{"compound": "lithium hexafluoroantimonate", "space_group": "R3̄", "system": "(101̄0) facet, slab thickness = 4.5 Å", "method": "DFT-LDA", "ionization energy [eV]": 7.35}
{"compound": "ZnPdLa", "space_group": "P31m", "system": "substitutional Y on the La site, 1 of 9 replaced", "method": "BEEF-vdW", "density of states within about 0.4 eV of the Fermi level [states/eV per atom]": 0.700}
{"compound": "Sr3MnFeO7", "space_group": "I4mm", "system": "F substituting for O (next to 1 Fe and 1 Mn), 1 in 28", "method": "HSE06 hybrid DFT", "remark": "doubtful: the cell isn't fully relaxed", "substitution energy [eV]": -3.30}
{"compound": "V₂CaO₅", "space_group": "Pmmn", "method": "DD-RSH-CAM", "remark": "doubtful", "calculated widest gap near the Fermi level [eV]": 5.142}
{"compound": "NaH₃Co₂Mo₂O₁₀", "space_group": "C2/m", "system": "substitutional Cu on the Co site, 1 of 4 replaced", "method": "r2SCAN+rVV10", "calculated widest gap near the Fermi level [eV]": 0.733, "calculated gap between filled and empty levels [eV]": 0.733}
{"compound": "MgHgZnS3", "space_group": "Imm2", "system": "(100) surface, 7.9 Å film", "method": "DFT (PBEsol)", "surface energy [J/m2]": 0.43}
{"compound": "ScCr6Ge6", "space_group": "P6/mmm", "system": "(10-11) surface, 11.5 Å film", "method": "BEEF-vdW", "remark": "doubtful: it includes the strain energy of another functional's geometry", "surface energy [J/m2]": 1.72}
{"compound": "Y8C2BiSb3", "space_group": "Amm2", "method": "MACE-MPA-0 (machine-learned potential)", "shear modulus (Hill average) [GPa]": 23.05, "Young's modulus (Hill average) [GPa]": 61.80, "highest zone-centre vibration of the computed cell [cm⁻¹]": 498.8, "energy of mixing from Y4CSb2 and Y4CBi2 in the I4/mmm structure [meV/atom]": 1.033, "Poisson's ratio (Hill average)": 0.341, "longitudinal speed of sound in a polycrystal [km/s]": 3.985}
{"compound": "CuRhScSi₂", "space_group": "I4̄m2", "system": "(100) facet, slab thickness = 7.7 Å", "method": "HISS", "work function [eV]": 4.24}
{"compound": "MnCuSrSe₃", "space_group": "Cmcm", "system": "(110) facet, slab thickness = 11.2 Å", "method": "r2SCAN meta-GGA", "net magnetic moment [μB/atom]": 0.67}
{"compound": "Ga4Al2PAs5", "space_group": "P1", "system": "neutral As-on-Al antisite (site 1 of 2), 24-atom cell", "method": "DFT (PBEsol)", "calculated gap between filled and empty levels [eV]": 0.000}
{"compound": "Ga2SeS", "space_group": "R-3m", "system": "neutral Ga-on-S antisite, 32-atom cell", "method": "HSE06+D3(BJ)", "remark": "doubtful", "net spin moment of the cell [μB]": 0.000, "largest spin moment on one atom [μB]": 0.000}
{"compound": "HfSn2S6", "system": "Bi substituting for Sn in a sheet, 1 in 8", "method": "sX-LDA", "ionization energy [eV]": 7.13}
{"compound": "ordered Ta₀.₂₅Nb₁.₇₅C", "space_group": "P1̄", "system": "two widely spaced dopants", "method": "MACE-MPA-0 (machine-learned potential)", "remark": "doubtful: the cells may differ in a second way, such as a distortion that only some of them made, so their differences needn't come from the stated change", "interaction energy of the pair (negative for attraction) [eV]": -0.009}
{"compound": "lanthanum titanium trioxide", "space_group": "C2/m", "system": "(001) facet, slab thickness = 17.5 Å", "method": "DFT (PBEsol)", "surface energy [J/m2]": 1.50}
{"compound": "HfRhSi", "space_group": "Pnma", "method": "SevenNet-l3i5 (machine-learned potential)", "formation energy [eV/atom]": -1.08}
{"compound": "Al₄CuNi₂", "space_group": "R3̄m", "system": "(112̄0) facet, slab thickness = 10.1 Å", "method": "HSE06 hybrid DFT", "density of states within about 0.2 eV of the Fermi level [states/eV per atom]": 0.283}
{"compound": "TlScNa₂Cl₆", "space_group": "R3", "system": "neutral interstitial Cl, 40-atom simulation cell", "method": "r2SCAN meta-GGA", "largest shift of a host atom [Å]": 2.831}
{"compound": "MnLi₂TeO₆", "space_group": "R3", "method": "DFT (PBEsol)", "largest spin moment on one atom [μB]": 2.456}
{"compound": "KNiRhCl6", "space_group": "P312", "system": "neutral Kr interstitial, 27-atom cell", "method": "DFT (PBEsol)", "net spin moment of the cell [μB]": 5.999, "largest spin moment on one atom [μB]": 1.413}
{"compound": "AlZnZr₂", "space_group": "Amm2", "method": "r2SCAN+rVV10+SOC", "density of states within about 0.2 eV of the Fermi level [states/eV per atom]": 0.952, "mean Fermi velocity [10⁵ m/s]": 3.364}
{"compound": "Ni₂CoFe", "space_group": "P3̄m1", "method": "HSE06 hybrid DFT", "calculated band gap [eV]": 0.00}
{"compound": "NiYP₂", "space_group": "I4̄m2", "system": "(100) facet, slab thickness = 3.8 Å", "method": "DFT-LDA", "remark": "doubtful: it includes the strain energy of another functional's geometry", "surface energy [J/m2]": 1.49}
{"compound": "VZr₂Hf₂S₁₀", "space_group": "C2/m", "system": "neutral interstitial S, 30-atom simulation cell", "method": "rVV10", "largest shift of a host atom [Å]": 1.182}